Pt2Te3 (0001) surface (R-3m, no. 166) by r²SCAN+rVV10 -> E_vac − E_F 4.67 eV